DFT results

## AlAs, substitutional Sb on the Al site, charge-neutral
PBEsol results
remark: from a small supercell, whose images affect the defect strongly
Sb–As distance to the 4 nearest As neighbors: 2.74 angstrom
Sb–As bond-stretching force constant (4 nearest As neighbours): 4.5 eV/Å²